DFT results

compound	case	method	remark	core-level Mo 3d5/2 binding energy (from the Fermi level, calibrated to one measured line) [eV]	core-level Mo 3d5/2 binding-energy shift (relative to the substrate's own line) [eV]
bare Mo(110)	surface Mo atom (bonded to 10 Mo, and to 3 O of the adsorbate; 0.1 Å below the adsorbate-free surface's top heavy atom) beside intact adsorbed RuO4, coverage 0.89 per nm²	RPBE ΔSCF on r2SCAN+rVV10 geometries	its lab check passed, but had no case like this; partly dissociated, with a bond stretched by over 18%; at best metastable, as a reacted form is lower	228.14	0.24